DFT results

formula	space group	system	theory	remark	result
Co at the coincidence interface of Cu(111) with Ti(0001)	-	one solute atom per 0.66 nm², matched at 4:3 surface cells, rotated by 30°, Ti strained by -0.6% and -0.6%	DFT-r2SCAN	not checked against measurements; an idealized interface, with no sites tried inside the Ti; the conductor would break within itself first	energy of segregation to the free titanium fracture surface from substitutional solution in bulk copper (negative when exothermic) -0.25 eV
Ga(CH3)3 + PH3 → Ga(CH3)2(PH2) + CH4 (gas-phase protonolysis)	-	-	r2SCAN-D4//ωB97X-D3(BJ)	-	reaction enthalpy ΔHr (298 K) -66.6 kJ/mol
HfZrO4	#7	point defect Ag(Hf), net spin 1 μB at charge -2 and 0 μB at charge -3	DFT-r2SCAN	the host also self-traps holes; such values missed their lab check	emission linewidth at 0 K for hole capture by the -3 charge state 0.50 eV
ZrB2	P6/mmm	V migration by the vacancy mechanism, on Zr's site, paired with a vacancy of Zr	DFT-r2SCAN	-	QTAIM (Bader) net atomic charge of V at the saddle point 1.04 e; V magnetic moment at the saddle point 0.35 μB; V_rel (saddle point) -3.8 Å³; shortest V–B separation in the transition-state geometry 2.36 Å; shortest V–Zr separation in the transition-state geometry 2.60 Å
quartz (SiO2)	#154	Ga(Si)–As(Si), in its lowest form at each charge	HSEsol	the supercell may bias an open shell's anisotropy; not checked against measurements	min eig(Pij), elastic dipole tensor, q = +1, EF − E_VBM = 0 (positive for expansion) -3.7 eV; elastic dipole tensor, middle principal component, q = +1, EF at VBM, positive if the defect expands the lattice 0.7 eV; highest elastic dipole principal value for the defect with charge +1, Fermi level at the top of the valence band (expansion positive) 3.5 eV
amorphous form of In2O3	-	O atom (bonded to 4 In at 2.14 to 2.29 Å), defect-free, quenched sample 7	r2SCAN with semicore states	such values missed their lab check; a learned potential made the glass	¹⁷O quadrupolar coupling constant C_Q 2.82 MHz
rutile GeO2	-	Ga(Ge)–Ga(Ge), charge 0, spin 1, about Cs symmetry, nucleus: O with 2 Ge at 1.86 to 1.87 Å and 1 Ga at 1.94 Å, 2.71 Å from the atom with the most spin, mean of 2 alike	DFT-HSE06	-	p-orbital spin population in the atom's PAW sphere 0.029 electrons
extra Au atom in organosilicate glass (SiCOH) with one methyl group to each Si	-	charge -1, Fermi level at mid-gap, mean over cells' lowest sites	PBEsol on r2SCAN geometries	not checked against measurements; the glass is a bond-switching model	solution energy referenced to bulk Au 3.03 eV; solution energy relative to a free Au atom -0.70 eV